First-principles data

Within GGA-PBEsol, the point defect Ti_Cu in cubic cuprous nitride (1 out of 24) (remark: doubtful: the cell isn't fully relaxed) is found to have a substitution energy of -0.33 eV.

The point defect Cᵢ× in Ga₄Pt₆Sr [P-6m2, No. 187] (calculated in a cell of 33 atoms) was studied in HISS, where its density of states within about 0.4 eV of the Fermi level equals 0.284 states/eV per atom.

Within HSE, Al₂NiTi [P4/mmm, No. 123] is found to have a density of states within about 0.2 eV of the Fermi level of 0.326 states/eV per atom and a mean Fermi velocity of 5.880 10⁵ m/s.

SnPtY [P-62m, No. 189] was studied in HSE, where its calculated band gap equals 0.00 eV.

Pb substituting for Sb in a sheet of SbSeO (1 in 10) was studied in HSE (remark: doubtful), where its work function equals 4.67 eV.

A thin film exposing the (110) face of Pd₂RuHf₃ (ca. 9 Å thick, outermost palladium exchanged for platinum) was studied in GGA-PBEsol, where its work function equals 4.12 eV.

Within HLE17, Si₂GeSn (100) [Ama2, No. 40] (H-terminated 10.0 Å slab) is found to have an ionization potential of 5.88 eV.

Within MVS, ZrSnS3Te [Cm] is found to have a density of states within about 0.4 eV of the Fermi level of 0.137 states/eV per atom.

Within SCAN, Ga₂Hf₆N [Fm-3m, No. 225] is found to have a density of states within about 0.4 eV of the Fermi level of 0.708 states/eV per atom.

The point defect V_Zn× (site 6 of 8) in Zn₂SeTe [P3m1, No. 156] (calculated in a cell of 48 atoms) was studied in BEEF-vdW, where its calculated widest gap near the Fermi level equals 0.470 eV and its calculated gap between filled and empty levels equals 0.000 eV. Experiment gives undoped ZnSe0.5Te0.5 (alloy, F-43m) a band gap of 2.12 eV.

Within r²SCAN, GaZnMg (001) [C2/m, No. 12] (14.8 Å thick film) is found to have a surface energy of 0.71 J/m2.

Within GGA-PBEsol, Ni₃Co₄ (100) [Immm, No. 71] (3.6 Å thick film) is found to have a density of states within about 0.2 eV of the Fermi level of 1.368 states/eV per atom, a spin polarisation near the Fermi level of -73.28 % and a largest spin moment on one atom of 1.889 μB.

ZrPt3S3Se5 [Pm] was studied in HSE06+D3(BJ), where its calculated widest gap near the Fermi level equals 0.410 eV and its calculated gap between filled and empty levels equals 0.410 eV.

The point defect Nᵢ× in Mn₁₀Ge₃Si₃ [P-62m, No. 189] (pure-element reservoirs, 32-atom supercell) was studied in r²SCAN, where its formation energy equals -0.50 eV.

Within HSE, the (10-10) surface of MgScGa [P-62m] (12.0 Å film) is found to have a work function of 3.53 eV.

Within HISS, HgCaO₂ [P6₃/mmc, No. 194] is found to have a calculated smallest direct gap of 4.730 eV and a hole mass (harmonic mean over directions) of 1.177 m_e.

PbMgSSe [P-6m2, No. 187] was studied in GGA-PBEsol, where its electron effective mass equals 0.69 m_e.

The point defect Zn_Co in CoFe₃Mn₂ [P3m1, No. 156] (1 out of 6) was studied in PBEsol+DMFT, where its largest lasting moment of a d shell in the paramagnet equals 2.518 μB and its largest instantaneous moment of a d shell equals 2.998 μB.

A neutral Mn interstitial in Na2MnSiO4 [Pc] (32-atom cell) was studied in mBEEF, where its net spin moment of the cell equals 23.07 μB and its largest spin moment on one atom equals 4.496 μB.

Within HSEsol, a thin film exposing the (100) face of AlGaBaTe₄ (film thickness ~8 Å, plane indexed on the ordered lattice, Se replacing the outermost Te atoms) is found to have an ionization potential of 5.97 eV.

Cu₅Sb [C2/m, No. 12] was studied in GGA-PBEsol, where its elastic Debye temperature equals 289.9 K.

BiCa₂As (110) [P4/mmm, No. 123] (12.5 Å thick film) was studied in HLE17, where its density of states within about 0.2 eV of the Fermi level equals 0.562 states/eV per atom.

Within r²SCAN, Al₂Ni₃PdHf₂ (11-20) [P3m1, No. 156] (8.2 Å thick film) is found to have a work function of 4.44 eV.

A neutral Ba vacancy in BaZnIn3 [I4mm] (25-atom cell) was studied in r²SCAN, where its density of states within about 0.4 eV of the Fermi level equals 0.397 states/eV per atom.